Simulation summary

AlB2-type Ga2Ba in P6/mmm, neutral Ba vacancy (V(Ba)), 24 atoms per supercell by GGA-PBEsol => density of states within about 0.4 eV of the Fermi level 0.652 states/eV per atom
hexagonal Cu6Ba2P3 in P-62m, substitutional Sr impurity at the Ba site (Sr(Ba)), 1 out of 6 by mBEEF => density of states within about 0.4 eV of the Fermi level 0.199 states/eV per atom
orthorhombic Al3Ta5 in Fmmm, substitutional Sc impurity at the Ta site (Sc(Ta)) (14-fold site), 1 out of 20 by r²SCAN => density of states within about 0.4 eV of the Fermi level 0.478 states/eV per atom
tetragonal ZrS in P4/nmm, substitutional Hf impurity at the Zr site (Hf(Zr)), 1 out of 16 by GGA-PBEsol => density of states within about 0.4 eV of the Fermi level 0.588 states/eV per atom
K2MnI3Cl3 in Fmm2 by GGA-PBEsol => density of states within about 0.4 eV of the Fermi level 0.186 states/eV per atom, spin polarisation near the Fermi level 30.44 %, largest spin moment on one atom 3.057 μB
trigonal NbB2 in P-3m1 by r2SCAN+SOC => density of states within about 0.4 eV of the Fermi level 0.332 states/eV per atom
PtCoO2 in R-3m, Re substituting for Co, 1 in 7 by BEEF-vdW (remark: doubtful) => density of states within about 0.4 eV of the Fermi level 0.409 states/eV per atom, spin polarisation near the Fermi level -14.37 %, net spin moment of the cell 2.338 μB
Mg2NiAg in Fm-3m, Au substituting for Ag, 1 in 8 by mBEEF => density of states within about 0.4 eV of the Fermi level 0.408 states/eV per atom
tetragonal Pd9Sc2Te in P4/mmm by SOGGA11 => density of states within about 0.4 eV of the Fermi level 0.682 states/eV per atom
2H-NbSe2, substitutional Ti impurity at the Nb site (Ti(Nb)), 1 out of 8 by LDA => density of states within about 0.4 eV of the Fermi level 0.734 states/eV per atom, net spin moment of the cell 0.001 μB, largest spin moment on one atom 0.001 μB
tetragonal Pd2Ca2Sr in P4/mbm, neutral Ca vacancy (V(Ca)), 30 atoms per supercell by r²SCAN => density of states within about 0.4 eV of the Fermi level 0.443 states/eV per atom
trigonal Al3Ni2Ru in P-3m1, neutral antisite Al on the Ru sublattice (Al(Ru)), 36 atoms per supercell by r²SCAN => density of states within about 0.4 eV of the Fermi level 0.444 states/eV per atom
D022 VPt3 in I4/mmm by r2SCAN+D3(BJ)-ATM => density of states within about 0.4 eV of the Fermi level 0.830 states/eV per atom, spin polarisation near the Fermi level 36.73 %, largest spin moment on one atom 1.322 μB [measured: VPt3 (phase not stated): ordered moment 1 μB (for V, 1.7 K, atomically ordered)]
D022 Al3V, substitutional Hf impurity at the vanadium site (Hf(V)), 1 out of 9 by HSE => density of states within about 0.4 eV of the Fermi level 0.207 states/eV per atom
triclinic Sn2Si5C2Ge5 in P1, neutral antisite Ge on the Si sublattice (Ge(Si)) (site 3 of 5), 28 atoms per supercell by HSE => density of states within about 0.4 eV of the Fermi level 0.086 states/eV per atom
tetragonal SnTa3 in P4/mmm by r2SCAN+rVV10 => density of states within about 0.4 eV of the Fermi level 0.647 states/eV per atom
trigonal ZnCuAgY3Mg3 in P3, substitutional Al impurity at the Zn site (Al(Zn)), 1 out of 6 by HSE => density of states within about 0.4 eV of the Fermi level 0.668 states/eV per atom
MoRh3Al2 in P4/mmm by MS0 => density of states within about 0.4 eV of the Fermi level 0.382 states/eV per atom
rhombohedral Mn3Ta2Ge in R-3m, substitutional Hf impurity at the Ta site (Hf(Ta)), 1 out of 8 by optB86b-vdW => density of states within about 0.4 eV of the Fermi level 1.003 states/eV per atom, spin polarisation near the Fermi level 41.19 %, net spin moment of the cell 11.66 μB, largest spin moment on one atom 1.166 μB
orthorhombic Zn13Au3 in Amm2, neutral antisite Au on the Zn sublattice (Au(Zn)) (site 4 of 7), 32 atoms per supercell by HSEsol (remark: doubtful) => density of states within about 0.4 eV of the Fermi level 0.227 states/eV per atom
hexagonal YSi2, substitutional Li impurity at the Si site (Li(Si)), 12.5% Li-doped by M06-SX => density of states within about 0.4 eV of the Fermi level 0.265 states/eV per atom
monoclinic TcCl3 in C2/m by rev-vdW-DF2 => density of states within about 0.4 eV of the Fermi level 0.693 states/eV per atom
MgTi2Ir2Co2Al in P-4m2 by r²SCAN => density of states within about 0.4 eV of the Fermi level 0.312 states/eV per atom, spin polarisation near the Fermi level 63.28 %, largest spin moment on one atom 1.115 μB
cubic CoRuZrSc in F-43m, substitutional Pd impurity at the Co site (Pd(Co)), 1 out of 8 by HSE => density of states within about 0.4 eV of the Fermi level 0.347 states/eV per atom, spin polarisation near the Fermi level 10.70 %, net spin moment of the cell 4.418 μB, largest spin moment on one atom 1.700 μB